elementary step Ni(CH2CHCH2)2* → Ni(CH2CHCH2)* + CH2CHCH2* on NiSi(111) (Ni/Si termination) precovered with 1.7 CH2CHCH2 per nm², slab cell with a surface area of 1.16 nm² by harmonic transition-state theory on optB88-vdW//rev-vdW-DF2 (remark: the same calculation in rev-vdW-DF2 missed its lab check on clean surfaces' barriers; the layer rearranges into a higher form than its reference, and a lower one may exist; may be too fast, as any rise to the separated fragments isn't counted) → log10(kf/s⁻¹) at 200 °C 11.7, log10(kf/s⁻¹) at 300 °C 12.0, log10(kf/s⁻¹) at 400 °C 12.2, decadic logarithm of the reactive sticking coefficient at 300 °C in the absence of blocking by the layer 0.0
reconstructed SrO-terminated tetragonal SrTiO3(001) after hydroxylation, with bridging OH on two Sr and lattice OH, in which 3.3 OH per nm² have been replaced by Cl, 1.21 nm² slab cell by RPBE//r2SCAN+rVV10 → modification-induced vacuum level shift, measured against the potential deep inside the slab 2.56 eV